Task: estimate the r2SCAN+rVV10 result for orthorhombic Cu$_{3}$BrCl$_{2}$ [Cmc2$_{1}$, orthorhombic].
Answer: elastic shear modulus 10 GPa and Young modulus 27 GPa

Task: estimate the DFT-r2SCAN result for tetragonal KB$_{3}$H [I4/mmm, tetragonal].
Answer: elastic shear modulus 28 GPa and Young modulus 69 GPa

Task: estimate the DFT-PBE result for cubic scandium(II) oxide [Fm$\bar{3}$m, cubic].
Answer: elastic shear modulus 98 GPa and Young modulus 248 GPa

Task: estimate the r2SCAN+rVV10 result for triclinic K$_{7}$Si$_{3}$C$_{32}$F$_{21}$ [P1, triclinic].
Answer: elastic shear modulus 40 GPa and Young modulus 100 GPa

Q: What does DFT-PBE give for tetragonal Er$_{2}$Yb$_{2}$Mg$_{3}$ [I4/mmm, tetragonal]?
A: The elastic shear modulus is 17 GPa and the Young modulus is 43 GPa.

Q: What does r2SCAN+rVV10 give for rhombohedral CsGeBr3 [R3m]?
A: The elastic shear modulus is 10 GPa and the Young modulus is 24 GPa.

Q: What does r2SCAN+rVV10 give for orthorhombic rubidium tribromide [Pnma, orthorhombic]?
A: The elastic shear modulus is 6 GPa and the Young modulus is 15 GPa.

Task: estimate the DFT-r2SCAN result for hexagonal lithium zinc arsenide [P6$_{3}$mc, hexagonal].
Answer: elastic shear modulus 44 GPa and Young modulus 107 GPa

Task: estimate the DFT-r2SCAN result for cubic CaMgAgAu [F$\bar{4}$3m, cubic].
Answer: elastic shear modulus 13 GPa and Young modulus 38 GPa

Task: estimate the DFT-r2SCAN result for monoclinic Na$_{2}$TiTaO$_{5}$F [Pc, monoclinic].
Answer: elastic shear modulus 87.5 GPa and Young modulus 212 GPa

Task: estimate the r2SCAN+rVV10 result for tetragonal LiPtAuZn [I4/mmm, tetragonal].
Answer: elastic shear modulus 48 GPa and Young modulus 127 GPa

Q: What does r2SCAN+rVV10 give for RbTlPbTe3 [Cmcm]?
A: The elastic shear modulus is 10.9 GPa and the Young modulus is 27.2 GPa.

Task: estimate the DFT-r2SCAN result for ThOsPtSi2 [P4/nmm].
Answer: elastic shear modulus 86 GPa and Young modulus 225 GPa

Task: estimate the DFT-r2SCAN result for Ti2Cd4O [P-3m1].
Answer: elastic shear modulus 35 GPa and Young modulus 91 GPa

Q: What does r2SCAN+rVV10 give for rhombohedral LiHoS$_{2}$ [R$\bar{3}$m, rhombohedral]?
A: The elastic shear modulus is 35 GPa and the Young modulus is 87 GPa.

Task: estimate the DFT-PBE result for W7Co6 [R-3m].
Answer: elastic shear modulus 118 GPa and Young modulus 313 GPa

Task: estimate the r2SCAN+rVV10 result for Rb2NiC2 [P-3m1].
Answer: elastic shear modulus 16 GPa and Young modulus 42.1 GPa

Q: What does r2SCAN+rVV10 give for MnSnTe5 [I-4]?
A: The elastic shear modulus is 15.2 GPa and the Young modulus is 36.8 GPa.

Task: estimate the DFT-r2SCAN result for rhombohedral Li$_{4}$SrEuPb$_{2}$ [R$\bar{3}$m, rhombohedral].
Answer: elastic shear modulus 22.2 GPa and Young modulus 54 GPa

Task: estimate the DFT-PBE result for monoclinic NaCrSi$_{2}$O$_{6}$ [C2/c, monoclinic].
Answer: elastic shear modulus 70.7 GPa and Young modulus 177 GPa

Q: What does DFT-r2SCAN give for Pd₃S₄U [No. 223]?
A: The elastic shear modulus is 35 GPa and the Young modulus is 95 GPa.

Q: What does DFT-r2SCAN give for hexagonal TiPtAl [P6$_{3}$/mmc, hexagonal]?
A: The elastic shear modulus is 57.7 GPa and the Young modulus is 155 GPa.

Task: estimate the DFT-r2SCAN result for hexagonal SrCu$_{2}$ [P6/mmm, hexagonal].
Answer: elastic shear modulus 24 GPa and Young modulus 63 GPa

Task: estimate the DFT-r2SCAN result for monoclinic ordered Cs$_{0.5}$Li$_{0.5}$F [C2/c, monoclinic].
Answer: elastic shear modulus 11.8 GPa and Young modulus 32 GPa

Task: estimate the DFT-r2SCAN result for rhombohedral Sc$_{2}$CO [R$\bar{3}$m, rhombohedral].
Answer: elastic shear modulus 128.1 GPa and Young modulus 308 GPa

Q: What does r2SCAN+rVV10 give for monoclinic NaMn$_{2}$AlO$_{6}$ [C2/m, monoclinic]?
A: The elastic shear modulus is 52 GPa and the Young modulus is 128 GPa.

Task: estimate the r2SCAN+rVV10 result for NaAlS2 [I-42d].
Answer: elastic shear modulus 11 GPa and Young modulus 30 GPa

Task: estimate the DFT-r2SCAN result for orthorhombic distrontium silicate [Fddd, orthorhombic] (spin-restricted).
Answer: elastic shear modulus 30 GPa and Young modulus 82 GPa

Q: What does DFT-r2SCAN give for hexagonal AuCdGa [P$\bar{6}$2m, hexagonal]?
A: The elastic shear modulus is 13 GPa and the Young modulus is 38 GPa.

Q: What does DFT-r2SCAN give for TiFeBN [Cmcm]?
A: The elastic shear modulus is 194 GPa and the Young modulus is 473 GPa.

Q: What does DFT-r2SCAN give for cubic Sc$_{6}$ZnSiO$_{2}$ [Fm$\bar{3}$m, cubic]?
A: The elastic shear modulus is 72 GPa and the Young modulus is 179 GPa.

Q: What does DFT-PBE give for GdSn3N5 [Cmcm]?
A: The elastic shear modulus is 90 GPa and the Young modulus is 227 GPa.